{"formula": "ordered Cd0.8Zn0.2S", "sg": "I-4m2", "case": "biaxial ε∥ = -1.6%, (001) plane", "xc": "hybrid DFT (HSE06)", "theoretical smallest direct gap [eV]": 2.240, "median energy of the optical transitions [eV]": 7.029}
{"formula": "Ti2PtNiSi2 (titanium platinum nickel silicide)", "sg": "R3m", "case": "uniaxial [11-20] strain of -1.2%", "xc": "hybrid DFT (HSE06)", "theoretical smallest direct gap [eV]": 1.750, "median energy of the optical transitions [eV]": 3.499}
{"formula": "MgAlInSiO6", "sg": "R3", "xc": "HSE12s", "theoretical smallest direct gap [eV]": 5.973, "hole mass (harmonic mean over directions) [m_e]": 2.026}
{"formula": "PbZnSSe", "sg": "R3m", "case": "at a pressure of 1 GPa", "xc": "hybrid DFT (HSE06)", "theoretical smallest direct gap [eV]": 1.636}
{"formula": "Cd2ZnSe2Te", "sg": "I-4m2", "xc": "hybrid DFT (HSE06)", "theoretical smallest direct gap [eV]": 1.519}
{"formula": "matlockite-type BaFCl", "xc": "HSEsol", "theoretical smallest direct gap [eV]": 6.668}
{"formula": "C8H8OSe2", "sg": "P-1", "case": "at 2 GPa", "xc": "DD-r2SCANH", "theoretical smallest direct gap [eV]": 3.442}
{"formula": "LaLuGeN2O2", "sg": "P3m1", "xc": "DD-RSH-CAM", "theoretical smallest direct gap [eV]": 3.121}
{"formula": "Li2MgBr4 (lithium magnesium bromide)", "sg": "Cmmm", "case": "under uniaxial strain of +1.6% in the [010] direction, other dimensions fixed", "xc": "DFT (r2SCAN)", "theoretical smallest direct gap [eV]": 5.423}
{"formula": "Rb2TiWN4 (rubidium titanium tungsten nitride)", "sg": "I-4", "xc": "PBEsol0+SOC", "theoretical smallest direct gap [eV]": 3.549}
{"formula": "C8O4Te2", "sg": "Pnnm", "xc": "r2SCAN+D3(BJ)", "theoretical smallest direct gap [eV]": 0.889}
{"formula": "cadmium aluminum oxide (CdAl2O4)", "sg": "P2_1/m", "case": "biaxial ε∥ = +2%, (001) plane", "xc": "SCAN", "theoretical smallest direct gap [eV]": 3.193}